{"formula": "BaSnO2", "sg": "P21/c", "case": "(010) surface, 16.4 Å film", "xc": "SevenNet-l3i5 (machine-learned potential)", "surface energy σ [J m⁻²]": 0.13}
{"formula": "Zn₂As₃I", "sg": "No. 15", "case": "(001) facet, 7.7 Å thick film", "xc": "PBE", "surface energy σ [J m⁻²]": 0.63}
{"formula": "MgSiSb2", "sg": "Pna21", "case": "(010) surface, 9.0 Å film", "xc": "PBE", "surface energy σ [J m⁻²]": 0.38}
{"formula": "CdSnSb₂", "sg": "No. 160", "case": "(112̄0) facet, 6.9 Å thick film", "xc": "r²SCAN", "remark": "doubtful: it includes the strain energy of another functional's geometry", "surface energy σ [J m⁻²]": 0.42}